{"compound": "TiSe3", "space_group": "Cmcm", "system": "+1.2% biaxial strain in the (010) plane", "method": "r²SCAN+D3(BJ)", "energy difference ΔE with respect to the unstrained lattice [meV per atom]": 2.323, "average in-plane stress (σxx + σyy)/2 (tensile > 0) [GPa]": 1.519}
{"compound": "ZrB12", "space_group": "Fm-3m, no. 225", "system": "+2% (001) biaxial strain", "method": "MACE-MPA-0 (machine-learned potential)", "energy difference ΔE with respect to the unstrained lattice [meV per atom]": 7.328, "average in-plane stress (σxx + σyy)/2 (tensile > 0) [GPa]": 7.435}
{"compound": "Cr3Al4", "space_group": "I4/mmm", "system": "-2.4% biaxial strain in the (001) plane, other dimensions held", "method": "PET-OMat-S (machine-learned potential)", "energy difference ΔE with respect to the unstrained lattice [meV per atom]": 17.97, "average in-plane stress (σxx + σyy)/2 (tensile > 0) [GPa]": -9.368}
{"compound": "Co4Cu3", "space_group": "I4/mmm, no. 139", "system": "-3% strain along [100], no Poisson relaxation", "method": "MACE-MPA-0 (machine-learned potential)", "energy difference ΔE with respect to the unstrained lattice [meV per atom]": 9.698, "uniaxial stress (tension positive) [GPa]": -9.689}